Calculated properties

| compound | case | method | remark | shortest bond from adsorbate H to surface S [Å] |
|---|---|---|---|---|
| atomic H adsorbed on GaAs(100)-(2×2), ending in As-S pairs | coverage of 0.78 × 10¹⁴ cm⁻² | r²SCAN+rVV10 | a bond of the surface opens | 1.37 |
| atomic H adsorbed on a free monolayer of MoS2 | coverage 0.72 per nm² | r²SCAN+rVV10 | - | 1.39 |